Simulation summary

Task: estimate the ωB97X-D3(BJ) result for the vapor-phase ligand metathesis of TiF4 with SiH(CH3)3 giving TiHF3 and SiF(CH3)3.
Answer: Ti-F distance (reacting bond in the first reactant) 1.74 Å, Ti-F Mayer bond order (reacting bond in the first reactant) 0.98, Hirshfeld charge on the Ti in the first reactant 0.84 e, Si-H distance (reacting bond in the second reactant) 1.49 Å, Si-H Mayer bond order (reacting bond in the second reactant) 0.94 and Hirshfeld charge on the Si in the second reactant 0.36 e